Calculated properties

At the RPBE on rescaled r²SCAN geometries level, the V_Ti–P complex in titanium nitride (TiN) (#225) (remark: not checked against measurements; the small cell strains the interstitial, raising its energy) shows a log10 of the vacancy concentration per host atom required to trap 50% of the P at 100 °C of -66.4, a log10 of the vacancy concentration per host atom required to trap 50% of the P at 400 °C of -37.0 and a log10 of the vacancy concentration per host atom required to trap 50% of the P at 800 °C of -23.3.